* thermal atomic layer deposition of iridium on Ir(111) from sequential pulses of (MeCp)Ir(cod), O3 and H2, doses: 10 Pa for 2 s then 100 Pa for 10 s then 100 Pa for 10 s, with 5 s purges, cod: 1,5-cyclooctadiene: a mean-field microkinetic model on optB88-vdW//rev-vdW-DF2 (worse than guessing on published processes) (remark: this model missed its lab check; the model has no sink for the precursor's carbon, so any that stays limits growth; no growth of Ir; that may be false, as this functional puts deposition too far uphill; not yet steady) net growth per cycle (GPC) of Ir at 200 °C 0.0062 atoms/nm²
* thermal ALD of IrSi on Si-terminated IrSi(011) (axes b < a < c) from Ir(CH2CHCH2)3, then SiH3Cl, doses: 10 Pa for 2 s then 100 Pa for 10 s, with 5 s purges: a mean-field microkinetic model on r2SCAN+rVV10//rev-vdW-DF2 (worse than guessing on published processes) (remark: this model missed its lab check; growth from the precursor alone may be false; the model has no sink for the precursor's carbon, so any that stays limits growth; some by-products' volatility is assumed; no growth of IrSi, with solid SiC favoured; that may be false, as this functional puts deposition too far uphill; not yet steady) net growth per cycle (GPC) of Ir at 200 °C 0.00 atoms/nm², net growth per cycle (GPC) of Si at 200 °C 0.00 atoms/nm²